compound & space group & system & functional & remark & result \\
\hline
MnPt4Ni5 & P4/m & neutral Ni vacancy (next to 2 Mn, 4 Ni and 6 Pt), 30-atom cell & DFT-PBEsol & - & density of electronic states g(E) within roughly 0.4 eV on either side of the Fermi level 1.383 states/eV per atom; spin polarisation in the vicinity of the Fermi level -13.78 %; total spin magnetic moment of the cell 21.22 μ_B; largest on-site spin moment 3.391 μ_B \\
orthorhombic Hf2TaMoGe2 & Pmc21, #26 & - & DFT-PBEsol & - & density of electronic states g(E) within roughly 0.4 eV on either side of the Fermi level 0.295 states/eV per atom; energy of mixing ΔE$_{mix}$ (reference states: HfMoGe and HfTaGe, both in space group Pnma) -42.41 meV atom⁻¹ \\
HfCu$_{4}$Zn & F$\bar{4}$3m, #216 & - & DFT-r2SCAN & - & density of electronic states g(E) within roughly 0.4 eV on either side of the Fermi level 0.266 states/eV per atom \\
Ag$_{14}$GaSn & Amm2, #38 & - & rMS-RPBEl & - & density of electronic states g(E) within roughly 0.4 eV on either side of the Fermi level 0.281 states/eV per atom \\
TiTaCo$_{4}$Pt$_{2}$ & Pmm2, #25 & neutral Pt on the Ta site (Pt$_{\mathrm{Ta}}$), 32-atom cell & r2SCAN+rVV10 & doubtful & density of electronic states g(E) within roughly 0.4 eV on either side of the Fermi level 0.640 states/eV per atom; spin polarisation in the vicinity of the Fermi level -71.10 %; total spin magnetic moment of the cell 15.92 μ_B; largest on-site spin moment 1.561 μ_B \\
NbRh & Pmma, #51 & - & WC & - & density of electronic states g(E) within roughly 0.4 eV on either side of the Fermi level 0.897 states/eV per atom \\
SrAgSi & I$\bar{4}$m2, #119 & neutral vacancy on the Sr sublattice (V$_{\mathrm{Sr}}$) (next to 8 Ag and 4 Si), 30-atom cell & DFT-r2SCAN & - & density of electronic states g(E) within roughly 0.4 eV on either side of the Fermi level 0.499 states/eV per atom \\
V3S4 & P63/m & Cl substituting for S (4-fold site), 12.5% Cl & DFT (LDA) & - & density of electronic states g(E) within roughly 0.4 eV on either side of the Fermi level 0.517 states/eV per atom \\
Sr$_{2}$YRh$_{4}$Sb$_{3}$ & P$\bar{4}$m2, #115 & - & HISS & - & density of electronic states g(E) within roughly 0.4 eV on either side of the Fermi level 0.438 states/eV per atom \\
CuInSn & R$\bar{3}$m, #166 & neutral vacancy on the Cu sublattice (V$_{\mathrm{Cu}}$), 24-atom cell & HISS & - & density of electronic states g(E) within roughly 0.4 eV on either side of the Fermi level 0.333 states/eV per atom \\
ZrNi$_{2}$Si$_{2}$ & I4/mmm, #139 & Mn-on-Ni substitution (Mn$_{\mathrm{Ni}}$), 1 in 10 & DFT-r2SCAN & - & density of electronic states g(E) within roughly 0.4 eV on either side of the Fermi level 0.545 states/eV per atom \\
Sc$_{4}$IrCo$_{2}$ & R$\bar{3}$m, #166 & Zn-on-Co substitution (Zn$_{\mathrm{Co}}$), 1 in 8 & vdW-DF2 & - & density of electronic states g(E) within roughly 0.4 eV on either side of the Fermi level 0.633 states/eV per atom \\